Simulation summary

Crystal, Space group, System, Theory, Calculated band gap [eV], measured
Cd2Hg2S3Se(11-20), "P3m1, trigonal", 4.3 Å slab, PBEsol, 1.91, -
lead tungsten sulfide (PbWS4), "I41/a, tetragonal", "(001) surface plane, 3.9 Å slab", r2SCAN, 1.31, -
hafnium oxide (HfO2), "P21212, orthorhombic", "(010) surface plane, 10.3 Å slab", HSEsol, 3.65, "bulk HfO2 (monoclinic, P21/c): band gap = 6.0 eV (approximate)"
3R-MoS2, "R3m, rhombohedral", -, HSE06@PBE, 1.25, -